Computed values

Crystal	Symmetry	System	Theory	Result
La2OSe2	P21/c	+1.6% biaxial strain in the (001) plane, other dimensions held	GGA-PBEsol	mean nearest-neighbor separation 2.644 Å; min. La–1NN distance 2.398 Å; longest La–neighbour distance in the first coordination sphere 2.473 Å
HfZrO4	P-4m2	+2% uniaxial strain along [100]	GW (G0W0 from PBE)	calculated min. direct gap 5.824 eV
ordered Ta0.5Nb0.5N	P3m1	+2% uniaxial strain along [11-20]	AM05	DOS near EF (about ±0.4 eV) 0.199 states/eV per atom
Hf2Zn	I4/mmm	-	PET-MAD-S 1.6 (machine-learned potential)	GH 44.18 GPa; VRH Young's modulus 116.3 GPa; C11 156.8 GPa; C12 51.77 GPa; C13 101.6 GPa; C33 136.1 GPa